First-principles data

## amorphous form of Ga2O3, O atom (bonded to 3 Ga; 3.76 Å from the defect) (the lower in coupling of 2 such) at interstitial H (charge -1; as a hydroxyl; nearest metals Ga at 2.3 Å, Ga at 2.3 Å, Ga at 2.4 Å, Ga at 2.5 Å and Ga at 2.9 Å)
r2SCAN results
remark: such values missed their lab check; a learned potential made the glass; metals trap two of the electrons; includes a lasting rearrangement of the glass
¹⁷O quadrupole coupling C_Q (eQV_zz/h): 4.12 MHz
asymmetry parameter of the nuclear quadrupole interaction: 0.24

## MoCl5 adsorbed on α-cristobalite SiO2(101) with 4.9 Si-CH3 per nm², adsorbed as the whole molecule, 0.61 per square nanometre
ωB97M-V//r2SCAN+rVV10 results
remark: not checked against measurements; at best metastable, as a reacted form is lower in r2SCAN+rVV10
electronic adsorption energy ΔE_ads, exothermic negative: -0.44 eV

## an As vacancy with added H near the interface of Al2O3 on cation-terminated In0.5Ga0.5As(001), 2.0 Å into the In0.5Ga0.5As from interface 1, the upper cation-terminated (001) face of In0.5Ga0.5As against Al2O3
HISS results
remark: one site in one model; includes a wider rearrangement of the stack; not checked against measurements
E_pass (vs. H2 molecules, EF at In0.5Ga0.5As midgap, exothermic if negative): 0.15 eV

## alpha-Al2O3 (R-3c), interstitial N, net spin 1 μB at charge +2 and 2 μB at charge +1
HISS results
remark: the same atoms are lower as another defect; a lower electronic state was found; one vibration describes it poorly; such values missed their lab check
Huang–Rhys factor S for relaxation in charge state +2 from the geometry of charge state +1: 27
effective harmonic phonon energy of the q = +2 potential energy curve in the +2/+1 configuration coordinate diagram: 110 meV
Huang–Rhys factor S for relaxation in charge state +1 from the geometry of charge state +2: 110
effective harmonic phonon energy of the q = +1 potential energy curve in the +2/+1 configuration coordinate diagram: 53 meV

## amorphous In-Zn oxide (In:Zn = 1:1), In atom (neighbours O at 2.04, 2.11, 2.12, 2.14 and 2.28 Å; nearest metal Zn at 3.04 Å; 2.24 Å from the defect) at an O vacancy with one H 2.7 Å away (charge 0; as H on metal; the missing O was bonded to 2 In and 1 Zn; the metals nearest to the vacant site are In at 1.7 Å, Zn at 2.1 Å, In at 2.2 Å, In at 3.1 Å and Zn at 3.7 Å)
r2SCAN results
remark: not checked against measurements; a learned potential made the glass; this method's Ga and In couplings were 30 to 70% too small in two measured radicals; the isotropic part lacks core polarization; this form is never the stable one in HSE06
Fermi contact term for ¹¹⁵In: 13.9 MHz
principal hyperfine parameter Aii of ¹¹⁵In (smallest in magnitude): 6.9 MHz
principal ¹¹⁵In hyperfine coupling constant of intermediate magnitude: 8.0 MHz
¹¹⁵In A-tensor principal value (largest by absolute value): 26.9 MHz

## InAlP2 (P-4m2) with Si replacing 6.25% of the P atoms, i.e. 1.4×10²¹ Si atoms per cm³, chemically ordered alloy, periodic neutral impurities, r2SCAN lattice of the undoped host, spin-orbit coupling neglected
HSE06 on r2SCAN geometries results
remark: not checked against measurements; unreliable, as the coarse k-mesh may polarize the carriers falsely; its carriers are neither clearly free nor bound
net magnetisation per impurity atom: 1 Bohr magnetons
on-site magnetic moment of silicon: 0.14 Bohr magnetons
spin magnetic moment on the atoms coordinating Si: 0.13 Bohr magnetons

## ferroelectric orthorhombic (Pca2_1) Hf0.5Zr0.5O2(001) sandwiched between short-circuited Si-terminated CoSi2(001) electrodes, 8 cation planes thick, ordered alloy, fluorite-type CoSi2 strained to fit the film, abrupt single-domain model, polarization counted from cubic fluorite, with 1/2 O added for each outermost cation at its top interface, polarized toward the top interface
RPBE on r2SCAN+rVV10 geometries results
remark: not checked against measurements; the electrode is strained by up to 5.1%
change in the top electron barrier on going from the stoichiometric to the off-stoichiometric interface: -0.42 eV

## initial complex formed between Hf(CH3O)3(OH) and H2O in the gas phase before protolytic cleavage to Hf(CH3O)2(OH)2 and CH3OH, singlet state
r2SCAN-D4//ωB97X-D3(BJ) results
remark: not checked against measurements
enthalpy change from the free reactants at 298 K: -53.0 kJ/mol

## gaseous Mo(CH3O)3Cl
r2SCAN-D4//ωB97X-D3(BJ) results
remark: the singlet is spin-contaminated, so the true gap may be twice this
ES − ET: 43.2 kJ/mol

## monolayer WS2 capped with amorphous HfO2, O atom (bonded to 3 Hf at 1.98 to 2.20 Å; 2.4 Å from the defect's centre; 2.6 Å into the amorphous HfO2 from the interface) at an O dangling bond (backed by three Hf) (charge -1; 1.6 Å into the amorphous HfO2 from the interface) in a stack
r2SCAN ΔSCF on HSE06+D3(BJ) geometries results
remark: atoms' shifts narrowly missed their lab check; one small model of the interface
O 1s CLS vs. mean BE inside defect-free a-HfO2: -0.64 eV

## amorphous In-Ga-O with In:Ga = 1:5, Ga atom (bonded to 4 O; 3.87 Å from the defect) at an O vacancy holding one H (charge -1; as H on metal; the missing O was bonded to 3 Ga; nearest metals Ga at 1.7 Å, Ga at 1.8 Å, Ga at 2.2 Å, In at 3.2 Å and Ga at 3.4 Å)
r2SCAN results
remark: not checked against measurements; a learned potential made the glass; metals trap two of the electrons, and in HSE06 such forms are almost never as stable as charge +1; without the cell's charged background, about 0.2 eV higher per unit of positive charge; with the core hole its sign may differ
ΔEB(Ga 1s, initial state) with respect to the pristine-film Ga average: -0.67 eV
change in the atom's initial-state Ga 1s binding energy on introducing the defect: -0.35 eV

## gaseous Co(iPr-amd)2⁻, anion of: bis(N,N'-diisopropylacetamidinato)cobalt
ωB97M-V//ωB97X-D3(BJ) results
remark: the ion is at best metastable
2S+1 (ground state): 3

## clean RuO2(110) surface, ordered monolayer of the carboxylic acid C7H6O2 (R-COOH → RCOO* + H*, R = phenyl, H* on a surface anion), grafting density 3.4 molecules/nm², 2 per simulation cell
rev-vdW-DF2 results
remark: not checked against measurements; r2SCAN+rVV10's magnetism here may be an artefact; without spin, though the layer may be magnetic
ΔE_rxn per molecule (vs uncoated surface + gas, negative if favourable): -2.57 eV
monolayer formation energy per unit area from the uncoated surface and the gas (negative if favourable): -8.7 eV/nm²

## CH3C(CH)CH adsorbate on Al/Cu-terminated θ-phase CuAl2(101)
rev-vdW-DF2 results
remark: the surface itself rearranges
net atoms-in-molecules (AIM) charge of the adsorbate: -1.92 e
adsorbate-induced work function change, one adsorbate per 1.41 nm²: -0.31 eV
upper end of the adsorbate's harmonic vibrational spectrum: 3029 cm-1

## monoclinic hafnium oxide, defect pair of substitutional aluminum on the hafnium site and substitutional tungsten on the hafnium site (AlHf–WHf), charge 0, spin 1/2, about C1 symmetry, nucleus: Hf with 7 O at 2.02 to 2.24 Å, 3.38 Å from the atom with the most spin
DD-PBE0 on HSE06 geometries results
spin density integrated over the atom's Voronoi cell: 0.006 electrons

## ZnSe (zinc selenide), defect pair of hydrogen in an interstitial position and hydrogen in an interstitial position (H_i–H_i), charge 0, atom: Se with 4 Zn at 2.44 to 2.49 Å, 2.9 Å from the defect
r2SCAN results
net Bader charge on Se in the ground state: -0.79 e
Bader charge difference Δq of Se (defective minus pristine crystal): 0.01 e